{"formula": "PdRuNi2Ge2Si2", "sg": "Pm", "case": "superlattice with 2/2 periodicity", "xc": "PBE", "density [g/cm³]": 7.822, "mean distance to the nearest neighbour [Å]": 2.379, "lattice constant a [Å]": 6.223, "lattice constant b [Å]": 3.169, "lattice constant c [Å]": 11.33, "β of the conventional cell [°]": 90.00}
{"formula": "ordered Mo0.5W0.5N", "sg": "P3m1", "case": "superlattice with 4/4 periodicity", "xc": "PBEsol", "density [g/cm³]": 12.91, "mean distance to the nearest neighbour [Å]": 2.147, "lattice constant a [Å]": 2.833, "lattice constant c [Å]": 22.78, "mean distance from Mo to its 6 nearest neighbours [Å]": 2.166, "mean distance from W to its 6 nearest neighbours [Å]": 2.172}